First-principles data

Formula, Functional, net change in energy since the start [eV]
"Si: the Si(001) surface with 2 Cl and 2 H added, structure ba6a09", DFT-r2SCAN, 0.01